Calculated properties

crystal; space group; case; theory; remark; result
TiSiO4; P2/c; -; DFT (PBEsol); -; "min. optical phonon freq. at Γ (imag. as negative) 179.2 cm⁻¹; orientationally averaged electronic relative permittivity εr,∞ 5.775; orientation-averaged phonon thermal conductivity at room temperature 10.10 W/m-K; κl,avg (300 K, no isotope scattering) 10.15 W/m-K; n∞ (orientational average) 2.403"
Zr₂SnS₂Se₄; No. 156; under uniaxial strain of -1.2% in the [112̄0] direction; r²SCAN+D3(BJ); without LO-TO splitting; highest optical phonon frequency at Γ 331 cm⁻¹